Calculated properties

| Formula | Case | Method | Remark | NQCC C_Q for ¹⁷O [MHz] |
|---|---|---|---|---|
| amorphous InGaZnO4 (cooled at 3 K/ps) | O atom (bonded to 2 In and 2 Ga; 3.08 Å from the defect) at an O vacancy (charge 0; the missing O was bonded to 3 In; nearest metals In at 1.9 Å, In at 2.0 Å, In at 2.1 Å, Zn at 2.9 Å and Ga at 3.4 Å) | HSE06 on r2SCAN geometries | such values missed their lab check; a learned potential made the glass | -3.89 |